Simulation summary

Task: estimate the DFT (PBEsol) result for a neutral Zn vacancy in tetragonal ZnMoTa2 (space group No. 123) (32-atom cell, chemical potentials of the pure elements).
Answer: defect formation energy 2.33 eV